DFT results

K3Pu2ZrSe6 (C2/m) by r²SCAN+rVV10 → Zr-site V<sub>zz</sub> 1.09 ×10²¹ V/m², Zr-site field-gradient asymmetry parameter 0.45, size of the Zr NMR quadrupolar coupling C<sub>Q</sub> 4.62 MHz, highest-frequency Zr NQR line 1.34 MHz
rhombohedral Y<sub>4</sub>Mg (No. 166) by DFT (r2SCAN) → Y–Mg nearest-neighbor distance 3.39 angstrom, Y–Y nearest-neighbor distance 3.58 angstrom